First-principles data

formula  space group  theory  energy of formation [eV per atom]
LaIr2O6  P-31m  r2SCAN  -1.66